{"compound": "W(110) (clean surface)", "system": "reaction Ru(tmm)(CO)3 → C7H5O3Ru* + H* (by C-H scission; Ru(tmm)(CO)3 = tricarbonyl(trimethylenemethane)ruthenium) at a full inhibitor layer of trimethoxy(propyl)silane (bound by Si(nPr)(OMe)3 → SiC5H13O2* + CH2O* + ½ H2; 2.0 per nm²), less one molecule per cell,, 1.48 nm² surface unit cell", "method": "r²SCAN+rVV10", "remark": "the reference layer relaxed to a lower form", "reacting C-H distance at the transition state [Å]": 1.56, "reacting H-W distance at the transition state [Å]": 3.10, "reacting C-W distance at the transition state [Å]": 2.32}
{"compound": "Ru(0001) (clean surface)", "system": "reaction Hf(OtBu)4 → C16H35HfO4* + H* (by C-H scission; Hf(OtBu)4 = tetrakis(tert-butoxo)hafnium) at a full inhibitor layer of butanethiol (bound by BuSH → C4H9S* + ½ H2; 5.7 per nm²), less one molecule per cell,, 1.57 nm² surface unit cell", "method": "r²SCAN+rVV10", "reacting C-H distance at the transition state [Å]": 1.75, "reacting H-Ru distance at the transition state [Å]": 1.65, "reacting C-Ru distance at the transition state [Å]": 2.40}